Computed values

When germanium(IV) sulfide (Fdd2) is calculated with PBE0, the theoretical widest band gap in the vicinity of the Fermi level is 4.263 eV and the theoretical HOMO-LUMO gap is 4.263 eV. When GeS2 (phase not stated) is measured, the band gap is 3.4 eV. We ran HSE06 on a (110) slab of half-Heusler LiGaSi (d_slab = 22.6 Å) (remark: doubtful: the gap is so narrow that the bands may be crossed or inverted) and found that its theoretical Eg^dir is 0.397 eV. We ran r²SCAN on a (001) slab of LaZr8 (I4/mmm) (d_slab = 9.0 Å) and found that its average nearest-neighbor distance ⟨dNN⟩ is 3.049 Å, its film thickness measured between the outermost atomic centers is 7.734 Å and its shortest interatomic distance d_min is 2.993 Å. We ran HSE06 on Ti2AlN (P63/mmc) and found that its N(E) within ~0.4 eV of EF is 0.333 states/eV per atom. We ran PET-OMat-S (machine-learned potential) on the neutral Rh self-interstitial in CaMg8Rh4 (C2/m) (26-atom simulation cell, with respect to the elemental phases) and found that its ΔEf is -0.01 eV. We ran PBEsol on Ba2SrNBi (P2/m) and found that its theoretical HOMO-LUMO gap is 0.000 eV. When RbBS3 (P21/c) is calculated with r²SCAN, the theoretical widest band gap in the vicinity of the Fermi level is 2.671 eV and the theoretical HOMO-LUMO gap is 2.671 eV. When In replacing Ir (site 1 of 3) in La2Ir4NiGe3 (P-4m2) (1 out of 12) is calculated with EV93, the N(E) within ~0.4 eV of EF is 0.724 states/eV per atom. When a (110) slab of Heusler ErCu2In (d_slab = 4.6 Å) is calculated with MACE-MPA-0 (machine-learned potential), the surface formation energy is 1.06 J/m². When a (11-20) slab of ordered ScTe0.5Se0.5 (P63/mmc) (d_slab = 9.7 Å) is calculated with r²SCAN, the N(E) within ~0.4 eV of EF is 0.659 states/eV per atom. We ran r²SCAN on a (10-10) slab of Cu5Al (P-62m) (d_slab = 3.8 Å) and found that its average nearest-neighbor distance ⟨dNN⟩ is 2.446 Å, its film thickness measured between the outermost atomic centers is 2.419 Å and its shortest interatomic distance d_min is 2.416 Å. We ran PBEsol+DMFT on Mo replacing Fe (site 2 of 5) in Fe5Ni3 (R3m) (dopant: Mo, 20%) and found that its max. long-lived d moment (PM state) is 2.001 μB and its largest equal-time local magnetic moment of any d shell is 2.483 μB. We ran r²SCAN on PtCu5 (Cm) and found that its N(E) within ~0.4 eV of EF is 0.361 states/eV per atom. When a (110) slab of Co4ZnAl5 (P4/mmm) (d_slab = 4.0 Å) is calculated with PBEsol, the work function Φ is 4.73 eV. We ran r²SCAN on a neutral P vacancy defect (site 1 of 6) in In7P6Sb (P1) (28-atom simulation cell, with respect to the elemental phases) and found that its ΔEf is 2.96 eV. When a sheet of Ca2CdI6 (C2/m) (3 layers) is calculated with HISS, the E_vac − E_VBM is 7.61 eV.